DFT results

When a neutral Zn-on-Hf antisite defect (ZnHf) in Hf4CuZn (P4/mcc, No. 124) (24-atom cell) is calculated with r²SCAN, the mean outward relaxation of the nearest neighbours around the defect is -0.004 angstrom and the greatest distance moved by any host atom is 0.063 angstrom.
When a neutral Cr vacancy (VCr) in CrAsSe (P213, No. 198) (24-atom cell) is calculated with r²SCAN+rVV10, the total spin moment per cell is 18 μ_B and the largest on-site spin moment is 3.067 μ_B.